DFT results

Within optB88-vdW//r2SCAN+rVV10, the reaction [C2H5S]* + Hf(NMe2)4 → NMe2* + [C2H5S]Hf(NMe2)3 (Hf(NMe2)4 = tetrakis(dimethylamido)hafnium) at a full inhibitor layer of ethanethiol (bound by EtSH → C2H5S* + ½ H2; 6.1 per nm²), less one molecule per cell, on bare (111) face of copper (surface cell area 1.48 nm²) (remark: not checked against measurements) is found to have a ΔE_rxn (separated reactants → separated products) of 1.13 eV.
An O atom (bonded to 2 Ga and 2 Zn at 1.87 to 2.12 Å) in amorphous Ga-Zn mixed oxide with a molar Ga-to-Zn ratio of 1:1 (non-defective cell, melt-quench realization 1) was studied in r2SCAN (remark: such values missed their lab check; a learned potential made the glass), where its C_Q(¹⁷O) equals -3.47 MHz and its EFG asymmetry parameter η equals 0.22.
diamond (Fd-3m) with N_C defects at a concentration of 1.4×10²¹ cm⁻³ (site fraction 0.781%) (periodically repeated neutral impurity with 3m point symmetry, at the pure host's r2SCAN lattice constants, SOC not included) was studied in HSE06 on r2SCAN geometries (remark: not checked against measurements), where its theoretical average minority-spin in-gap impurity band energy relative to the VBM equals 4.93 eV, its theoretical low-energy edge of the spin-minority impurity band (IB) in the forbidden gap, measured from the VB top equals 4.65 eV, its theoretical energy above Ev of the top of the minority-spin impurity band in the band gap equals 5.21 eV, its in-gap impurity band (IB) occupancy for minority spin equals 0.0 %, its fraction of the minority-spin in-gap impurity band localized on N equals 17 % and its in-gap IB weight on the NN atoms of N (minority spin, ↓) equals 39 %.
An O atom (bonded to 3 In and 1 Ga; 2.76 Å from the defect) at an O vacancy holding one H (charge +1; as H on metal; the missing O was bonded to 4 In; nearest metals In at 2.0 Å, In at 2.3 Å, In at 2.6 Å, In at 2.7 Å and Ga at 3.4 Å) in amorphous oxide with a metal composition of In:Ga:Zn = 10:1:1 was studied in HSE06 on r2SCAN geometries (remark: such values missed their lab check; a learned potential made the glass; the sign means little, as η is near 1), where its C_Q(¹⁷O) equals 2.23 MHz.
PH2 adsorbed on the Al-terminated RuAl(100) surface was studied in r2SCAN+rVV10//rev-vdW-DF2 (remark: the same calculation in rev-vdW-DF2 missed its lab check), where its ΔE_form (ref. PH3(g) and H2(g)) equals -0.99 eV.
S on N's site at the intrinsic stacking fault on (111) in aluminum nitride (AlN) (F-43m) (charge state +1) was studied in HSE06 on r2SCAN geometries (VASP) (remark: not checked against measurements; uncertain by about 0.02 eV from the potential step across the fault), where its dopant segregation energy at the site closest to the fault plane, taken from the side of the polar fault with the lower dopant energy, negative values meaning segregation is favored equals 0.508 eV and its dopant segregation energy at the most favorable site near the fault, taken from the side of the polar fault with the lower dopant energy, negative values meaning segregation is favored equals -0.085 eV.
An H atom (of a hydroxyl; nearest O at 0.983 and 2.01 Å; its O has Ga at 1.94 Å (which has 5 O), Ga at 2.01 Å (5 O)) at interstitial H (charge +1; as a hydroxyl; nearest metals Ga at 2.4 Å, Ga at 2.5 Å, Zn at 2.8 Å, Zn at 2.9 Å and Zn at 3.3 Å) in amorphous Ga-Zn mixed oxide with a molar Ga-to-Zn ratio of 2:1 was studied in LAK on r2SCAN geometries (remark: such values missed their lab check, which had only other elements; a learned potential made the glass; includes a lasting rearrangement of the glass), where its C_Q(²H) equals 0.241 MHz and its EFG asymmetry parameter η equals 0.07.
A C atom (bonded to O and W, and to Ni of the surface; one of 2 alike) of intact adsorbed W(CO)6 on clean NiSi(010) (Pnma setting, b the shortest axis) (at a coverage of 0.89/nm²) was studied in RPBE ΔSCF on r2SCAN+rVV10 geometries (remark: its lab check passed, but had no case like this; the thin slab distorts; the surface is metastable, as it has a lower form; a bond of the surface opens), where its C 1s core-level binding energy (CLBE, Fermi-level reference, aligned to one measured peak) equals 285.66 eV.
The P(S)-Va(S) associate in 2H-MoS2 (P6_3/mmc) (2H polytype, at the measured lattice, charge -1, atom: S with 3 Mo at 2.36 to 2.37 Å, 3.2 Å from the defect) was studied in PBEsol ΔSCF on r2SCAN geometries (remark: such values missed their lab check, which had only other elements), where its S 2p core-level binding energy shift from the defect-free crystal equals -0.50 eV.
An O atom (bonded to 1 Ga and 2 Zn; 3.91 Å from the defect) at interstitial H (charge +1; as a hydroxyl; nearest metals In at 2.5 Å, Zn at 2.6 Å, Zn at 2.8 Å, Ga at 2.9 Å and Zn at 3.2 Å) in low-density amorphous InGaZnO4 (5.53 g/cm³) was studied in r2SCAN (remark: not checked against measurements; a learned potential made the glass; without the cell's charged background, about 0.2 eV higher per unit of positive charge; with the core hole its sign may differ), where its initial-state O 1s core-level binding energy shift relative to the O average in the defect-free film equals 0.04 eV and its O 1s binding energy shift in the initial-state approximation, relative to the same atom without the defect equals -0.31 eV.
The Te(Si)-Va(Si) associate in diamond cubic Si (spin magnetic moments of 2 and 1 μB in charge states 0 and -1, respectively) was studied in DD-r2SCAN (remark: the spin is unsure; such values missed their lab check), where its structural relaxation energy of the q = 0 state from the atomic positions of the q = -1 state equals 0.19 eV, its S (q = 0, from the q = -1 geometry) equals 12, its energy of the effective phonon mode at charge 0, 1D configuration coordinate for the 0/-1 transition equals 16 meV, its structural relaxation energy of the q = -1 state from the atomic positions of the q = 0 state equals 0.17 eV, its S (q = -1, from the q = 0 geometry) equals 11 and its energy of the effective phonon mode at charge -1, 1D configuration coordinate for the 0/-1 transition equals 15 meV.
Within r2SCAN-D4/SMD//B3LYP-D4 with no outer waters, the aqueous conversion of [Zn(C2H3N4)(H2O)5]⁺ (octahedral, singlet, ligand bound by 1 ring N) to [Zn(C2H4N4)(OH)(H2O)3]⁺ (trigonal bipyramidal, singlet, ligand bound by 1 ring N, protonated at ring N) (balanced by liquid water; ligand, in any protonation state: 3-amino-1,2,4-triazole) (remark: not checked against measurements) is found to have a standard Gibbs free energy change at 25 °C of -9.3 kJ/mol.
Within CCSD(T)//ωB97X-D3(BJ), the gas-phase dissociative ionization e⁻ + AlCpCl → AlCp⁺ + Cl + 2 e⁻ (remark: not checked against measurements) is found to have a thermochemical threshold Eth(0 K) of 10.34 eV.
gaseous CuCl(PMe3)⁺ (doublet, cation of: chloro(trimethylphosphine)copper) was studied in ωB97X-D3(BJ), where its Hirshfeld charge on Cu equals 0.58 e, its Hirshfeld charge on Cl equals -0.22 e, its Hirshfeld charge on the trimethylphosphine ligand equals 0.63 e, its Hirshfeld spin density on Cu equals 0.47, its Hirshfeld spin density on Cl equals 0.27 and its Hirshfeld spin density on the trimethylphosphine ligand equals 0.26.
Within r2SCAN on r2SCAN+rVV10 geometries, the reaction Si-N + H2 → Si-H + H-N of one molecule with one Si-N bond in hydrogenated amorphous silicon carbonitride (SiCN:H) with 39% H (modelled as Si36N22C28H54) (at one 1.79 Å bond picked for a low transition state, with the attacked Si bonded to 1 N and 3 C, and the leaving N to 3 Si at angles of 106° and 115° to the bond) (remark: not checked against measurements; the glass is a bond-switching model) is found to have an E(pre-reaction complex) − E(empty glass) − E(free molecule) of -0.03 eV.
a free pair of neutral silver and lanthanum atoms (head-on approach along the lowest potential curve found, at the stated c.m. energy) was studied in scalar-relativistic PBE0 (remark: not checked against measurements), where its r_min(E = 1000 eV) equals 0.727 Å and its r_min(E = 3000 eV) equals 0.527 Å.